transition-state theory on r²SCAN+rVV10 predicts that tetrakis(dimethylamido)hafnium adsorbed on a full inhibitor layer of 2,2,6,6-tetramethyl-3,5-heptanedione (enol) (bound by Hthd + OH* → C11H19O2* + H2O; 1.4 per nm²), less one molecule per cell, on a-SiO2 with a surface OH coverage of 4.1 per nm² (1.45 nm² slab cell, gas phase at 10 Pa) (remark: not checked against measurements; one patch of a glass that a learned potential made; the slab has a lower form; with estimated vibrations) has a common logarithm of the fraction of sites occupied by the intact molecule at equilibrium at 250 °C, disregarding reactions of -7.9.